DFT results

At the r2SCAN+rVV10 level, phenylphosphonic acid adsorbed on amorphous Al2O3 with 7.2 OH per nm² (1.11 nm² cell) (remark: includes a surface proton's move; one patch of a glass that a learned potential made; the slab has a lower form) shows a shortest oxygen–aluminum distance, from the molecule to the surface of 1.84 Å, a shortest hydrogen–oxygen distance, from the molecule to the surface of 1.29 Å, a largest O-H bond stretch on adsorption of 18 % and an adsorbate net charge from Bader analysis of -0.15 e.